With r2SCAN+SOC, we obtain for ordered In0.5Al0.5P (I-42d, No. 122) a valence split off energy of 0.078 eV, a valence spin splitting of 0.00 meV, a conduction spin splitting of 1 meV and a conduction spin splitting coefficient α of 0.11 eV Å.
With r2SCAN+SOC, we obtain for Na2ZrSe2S (C2/m, No. 12) a valence split off energy of 0.33 eV, a valence spin splitting of 0.00 meV, a valence spin splitting coefficient α of 0.00 eV Å, a conduction spin splitting of 0.00 meV and a conduction spin splitting coefficient α of 0.00 eV Å.
With r2SCAN+SOC, we obtain for BaAgTeBr (P4/nmm, No. 129) a valence split off energy of 0.62 eV, a valence spin splitting of 0.00 meV, a valence spin splitting coefficient α of 0.00 eV Å, a conduction spin splitting of 0.00 meV and a conduction spin splitting coefficient α of 0.00 eV Å.
With r2SCAN+SOC, we obtain for LiSr2IO6 (Fm-3m) a valence split off energy of 0.019 eV, a valence spin splitting of 0.00 meV, a valence spin splitting coefficient α of 0.00 eV Å, a conduction spin splitting of 0.00 meV and a conduction spin splitting coefficient α of 0.00 eV Å.
With r2SCAN+SOC, we obtain for anti-ReO3 copper nitride a valence split off energy of 0.10 eV, a valence spin splitting of 0.00 meV, a valence spin splitting coefficient α of 0.00 eV Å, a conduction spin splitting of 0.00 meV and a conduction spin splitting coefficient α of 0.00 eV Å.
With r2SCAN+SOC, we obtain for ordered In0.25Al0.75P (P-43m, No. 215) a valence split off energy of 0.090 eV, a valence spin splitting of 0.00 meV and a conduction spin splitting of 0.00 meV.
Calculations on Ca2MgS3 (Immm) with r2SCAN+SOC yield a valence split off energy of 0.089 eV, a valence spin splitting of 0.00 meV, a valence spin splitting coefficient α of 0.00 eV Å, a conduction spin splitting of 0.00 meV and a conduction spin splitting coefficient α of 0.00 eV Å.
Calculations on ZrNiPb (F-43m, No. 216) with r2SCAN+SOC yield a valence split off energy of 0.088 eV, a valence spin splitting of 0.00 meV, a conduction spin splitting of 29 meV and a conduction spin splitting coefficient α of 0.52 eV Å.
With r2SCAN+SOC, we obtain for Li2BaCaAs2 (P-3m1) a valence split off energy of 0.28 eV, a valence spin splitting of 0.00 meV, a valence spin splitting coefficient α of 0.00 eV Å, a conduction spin splitting of 0.00 meV and a conduction spin splitting coefficient α of 0.00 eV Å.
With r2SCAN+SOC, we obtain for K4H3F (Pm-3m) a valence split off energy of 0.00 eV, a valence spin splitting of 0.00 meV, a valence spin splitting coefficient α of 0.00 eV Å, a conduction spin splitting of 0.00 meV and a conduction spin splitting coefficient α of 0.00 eV Å.
With r2SCAN+SOC, we obtain for AgIn3Se5 (P1, No. 1) a valence split off energy of 0.26 eV, a valence spin splitting of 12 meV, a valence spin splitting coefficient α of 0.21 eV Å, a conduction spin splitting of 0.00 meV and a conduction spin splitting coefficient α of 0.09 eV Å.
Calculations on Rb2CePd3F12 (R-3m, No. 166) with r2SCAN+SOC yield a valence split off energy of 0.28 eV, a valence spin splitting of 0.00 meV, a valence spin splitting coefficient α of 0.00 eV Å, a conduction spin splitting of 0.00 meV and a conduction spin splitting coefficient α of 0.00 eV Å.
With r2SCAN+SOC, we obtain for SrCaZnSb2 (Cmc21, No. 36) a valence split off energy of 0.62 eV, a valence spin splitting of 23 meV, a valence spin splitting coefficient α of 0.44 eV Å, a conduction spin splitting of 0.00 meV and a conduction spin splitting coefficient α of 0.20 eV Å.
Calculations on KLi2AcSb2 (P-3m1) with r2SCAN+SOC yield a valence split off energy of 0.63 eV, a valence spin splitting of 0.00 meV, a valence spin splitting coefficient α of 0.00 eV Å, a conduction spin splitting of 0.00 meV and a conduction spin splitting coefficient α of 0.00 eV Å.
Calculations on cubic molybdenum hexafluoride (Im-3m, No. 229) with r2SCAN+SOC yield a valence split off energy of 0.033 eV, a valence spin splitting of 0.00 meV, a valence spin splitting coefficient α of 0.00 eV Å, a conduction spin splitting of 0.00 meV and a conduction spin splitting coefficient α of 0.00 eV Å.
With r2SCAN+SOC, we obtain for Na3Ca2NbSe6 (C2/m, No. 12) a valence split off energy of 0.42 eV, a valence spin splitting of 0.00 meV, a valence spin splitting coefficient α of 0.00 eV Å, a conduction spin splitting of 0.00 meV and a conduction spin splitting coefficient α of 0.00 eV Å.